Calculated properties

We ran LDA on KLaS2 (potassium lanthanum sulfide) in R-3m and found that its lowest zone-center optical phonon frequency (negative if imaginary) is 103.9 cm⁻¹. When hcp Re in P63/mmc (-1.2% biaxial strain in the (0001) plane) is calculated with PBE, the lowest zone-center optical phonon frequency (negative if imaginary) is 92.36 cm⁻¹.